r²SCAN run on low-density a-InGaZnO4 model with ρ = 4.75 g·cm⁻³, O atom (of a hydroxyl; neighbours Zn at 2.08 Å (which has 4 O), Zn at 2.13 Å (4 O), In at 2.17 Å (5 O); H at 0.971 Å; 0.97 Å from the defect) at interstitial H (charge -1; as a hydroxyl; nearest metals Zn at 2.5 Å, In at 2.6 Å, Zn at 2.6 Å, In at 3.0 Å and Zn at 3.0 Å) (remark: such values missed their lab check; a learned potential made the glass; it may ionize in a larger cell; metals trap two of the electrons, and in HSE06 such forms are almost never as stable as charge +1) finished: oxygen-17 quadrupolar coupling C_Q = -6.33 MHz, electric field gradient asymmetry parameter = 0.55